Calculated properties

AlNbO4 (P2/c); MACE-MPA-0+D3(BJ) (machine-learned potential) (remark: without LO-TO splitting); top optical phonon 797 cm⁻¹
Ni-Au-Al compound NiAuAl2 (R3m); vdW-DF2 (remark: without LO-TO splitting); top optical phonon 311 cm⁻¹
Hf2Mn3Ga (R-3m); PET-OMat-S (machine-learned potential) (remark: without LO-TO splitting); top optical phonon 336 cm⁻¹
Fr2Ag3Cl5 (francium silver chloride) (C2/m), on the lattice of Fr2Na3Cl5; r2SCAN (remark: without LO-TO splitting); top optical phonon 179 cm⁻¹
BeZn3Se2Te2 (Pmm2); SevenNet-l3i5 (machine-learned potential) (remark: without LO-TO splitting); top optical phonon 443 cm⁻¹
InGaTe2 (P3m1); r²SCAN+rVV10 (remark: without LO-TO splitting); top optical phonon 248 cm⁻¹
BaMoSbO6 (P312); SevenNet-l3i5 (machine-learned potential) (remark: without LO-TO splitting); top optical phonon 659 cm⁻¹
InGa4As2P3 (R3m); GFN1-xTB (tight binding) (remark: without LO-TO splitting); top optical phonon 366 cm⁻¹
beta-Cu2HgI4, -3% uniaxial strain along [001]; r2SCAN (remark: without LO-TO splitting); top optical phonon 133 cm⁻¹
Sc-Co-Pb compound ScCo2Pb (Fm-3m); HSE06 (remark: doubtful; without LO-TO splitting); top optical phonon 238 cm⁻¹
Ba2Au3Ga (Pmm2); PBEsol (remark: without LO-TO splitting); top optical phonon 181 cm⁻¹
CuSnAsTe (R3m); LDA (remark: without LO-TO splitting); top optical phonon 237 cm⁻¹
NbSiSb (P4/nmm); PET-MAD-S 1.6 (machine-learned potential) (remark: without LO-TO splitting); top optical phonon 341 cm⁻¹
Cd3ZnS3Te (Pm); LDA (remark: without LO-TO splitting); top optical phonon 318 cm⁻¹
MgCd2S2Se (I-4m2); PBEsol (remark: without LO-TO splitting); top optical phonon 336 cm⁻¹
RbAg3Te2 (rubidium silver telluride) (P-3m1); r²SCAN+D4 (remark: without LO-TO splitting); top optical phonon 227 cm⁻¹
MgGeP2 (I-42d), +1.5% shear strain between [100] and [001]; r2SCAN (remark: without LO-TO splitting); top optical phonon 389 cm⁻¹
SrCuAsF (P4/nmm), +1.12% shear strain between [100] and [001]; PBEsol (remark: without LO-TO splitting); top optical phonon 289 cm⁻¹
Hg3ZnTe4 (I-42m); PBEsol (remark: without LO-TO splitting); top optical phonon 173 cm⁻¹
Li2PtO3 (C2/m), +0.75% uniaxial strain along [100]; PBEsol (remark: without LO-TO splitting); top optical phonon 594 cm⁻¹
PdAs2 (palladium arsenide) (C2/c); PBEsol (remark: without LO-TO splitting); top optical phonon 268 cm⁻¹
ZnWO4 (zinc tungsten oxide) (C2/c); rVV10 (remark: without LO-TO splitting); top optical phonon 862 cm⁻¹ [observed: ZnWO4 (wolframite, P2/c): highest zone-centre phonon = 906.9 cm⁻¹ (highest Raman-active mode (Ag); infrared modes not listed, Raman spectroscopy)]
ScInCaSe3 (scandium indium calcium selenide) (Cmcm); PBEsol (remark: without LO-TO splitting); top optical phonon 284 cm⁻¹
NiAs-type AlP (P63/mmc), at 2 GPa; GFN1-xTB (tight binding) (remark: without LO-TO splitting); top optical phonon 280 cm⁻¹
Cu2ZrP2 (copper zirconium phosphide) (P-3m1), +3% uniaxial strain along [0001]; PBEsol (remark: without LO-TO splitting); top optical phonon 344 cm⁻¹
SrGeCl6 (Fm-3m); HSE06 (remark: without LO-TO splitting); top optical phonon 345 cm⁻¹
CsBiIn2Br6 (cesium bismuth indium bromide) (R3); HISS (remark: without LO-TO splitting); top optical phonon 154 cm⁻¹
stannite-type CuMn2InSe4 (I-42m), -0.75% biaxial strain in the (001) plane; r2SCAN (remark: without LO-TO splitting); top optical phonon 228 cm⁻¹
CV2 (P-3m1); LDA (remark: without LO-TO splitting); top optical phonon 712 cm⁻¹
Zr-Ta-Ir-Rh compound Zr6Ta3Ir2Rh (Cmmm), +2.25% biaxial strain in the (100) plane, other dimensions held; PET-OMAD-S (machine-learned potential) (remark: without LO-TO splitting); top optical phonon 195 cm⁻¹
Zr-Cu-In compound ZrCu2In (Fm-3m), at 2 GPa; PET-OMAD-S (machine-learned potential) (remark: without LO-TO splitting); top optical phonon 197 cm⁻¹
Co-In compound Co2In3 (P-3m1); PBEsol (remark: without LO-TO splitting); top optical phonon 230 cm⁻¹